Computed values

crystal & symmetry & case & method & work function φ [eV] & observed \\
\hline
LiZr2S4 & Fd-3m & (111) surface & r²SCAN+rVV10 & 4.1 & - \\
Hf$_2$Ni$_2$Rh$_4$B(213) slab & No. 139 & - & DFT (r2SCAN) & 4.4 & - \\
HfTi$_4$Bi$_4$(210) slab & No. 87 & - & DFT (r2SCAN) & 4.0 & - \\
anti-NiAs-type RhB(11$\bar{2}$3) slab & - & - & DFT (r2SCAN) & 5.0 & - \\
HfPt$_3$(102) slab & No. 59 & - & DFT (r2SCAN) & 4.8 & - \\
Cu$_3$SiTe$_4$(101) slab & No. 121 & - & DFT (r2SCAN) & 5.1 & - \\
Fe$_2$CoAl(100) slab & No. 129 & - & DFT (r2SCAN) & 4.8 & - \\
SrZn$_2$Ge$_2$(114) slab & No. 139 & - & DFT (r2SCAN) & 3.7 & - \\
Y$_6$Te$_2$S(102) slab & No. 14 & - & DFT (r2SCAN) & 3.3 & - \\
CsAu$_3$Ga$_2$(101) slab & No. 62 & - & DFT (r2SCAN) & 2.7 & - \\
Ti$_4$GeC$_3$(10$\bar{1}$2) slab & No. 194 & - & DFT (r2SCAN) & 3.5 & - \\
SrMg$_2$Au$_4$(111) slab & No. 139 & - & DFT (r2SCAN) & 3.4 & - \\
Hf$_5$Ge$_3$N(0001) slab & No. 193 & - & DFT (r2SCAN) & 3.3 & - \\
Zr2TlN & P63/mmc & (10-10) surface & DFT (r2SCAN) & 3.6 & - \\
Dy2Ni2Cd3 & Cmmm & (111) surface, no spin & DFT (r2SCAN) & 3.7 & - \\
Hf$_5$Sn$_3$(10$\bar{1}$2) slab & No. 193 & - & r²SCAN+rVV10 & 4.2 & - \\
TiMoN$_2$(10$\bar{1}$3) slab & No. 194 & - & DFT (r2SCAN) & 3.6 & - \\
Lu2CoGa8 & P4/mmm & (113) surface, no spin & DFT (r2SCAN) & 4.3 & - \\
MoSi2-type Hf2Cu & I4/mmm & (105) surface & DFT (r2SCAN) & 3.9 & - \\
C40 NbSi$_2$(11$\bar{2}$1) slab & - & - & DFT (r2SCAN) & 4.3 & NbSi2 (P6222): work function = 4.19 eV (298 K) \\
Ba$_2$S(110) slab & No. 129 & - & DFT (r2SCAN) & 2.1 & - \\
A15 Mo3Os & Pm-3n & (110) surface & DFT (r2SCAN) & 4.4 & - \\
Ti$_5$Sn$_2$(112) slab & No. 12 & - & DFT-PBEsol & 4.3 & - \\
ScPtGe(101) slab & No. 62 & - & DFT (r2SCAN) & 3.7 & - \\
Pd$_5$B(10$\bar{2}$) slab & No. 14 & - & DFT (r2SCAN) & 4.4 & - \\
Fe7Pt6 & R-3m & (11-20) surface & DFT (r2SCAN) & 4.4 & - \\
AgAsS(011) slab & No. 62 & - & r²SCAN+rVV10 & 5.2 & - \\
Nb$_5$W$_3$(103) slab & No. 123 & - & DFT (r2SCAN) & 4.4 & - \\
Os$_2$NbGa(211) slab & No. 225 & - & DFT (r2SCAN) & 4.2 & - \\
MoCo$_3$(11$\bar{2}$3) slab & No. 187 & - & DFT (r2SCAN) & 4.2 & - \\
Nb$_2$B$_3$(131) slab & No. 63 & - & DFT (r2SCAN) & 4.3 & - \\
Li$_4$La$_3$Sb$_4$(011) slab & No. 71 & - & r²SCAN+rVV10 & 2.4 & - \\